Computed values

Crystal & Case & Functional & Remark & Energy change from the stoichiometric interface (relative to F2 at 0 K, uncorrected) [eV per F added] \\
\hline
short-circuited TiN(111)/HfO$_2$(001)/TiN(111) capacitor with a polar Pca2_1 film and Ti-terminated electrodes & 8 cation planes thick, rock-salt TiN strained to fit the film, abrupt single-domain model, polarization counted from cubic fluorite, with 1/2 F added for each outermost cation at its top interface, polarized toward the top interface & PBEsol with a finer k-mesh on r2SCAN+rVV10 geometries & not checked against measurements; includes any change in the interface's reconstruction & -4.69 \\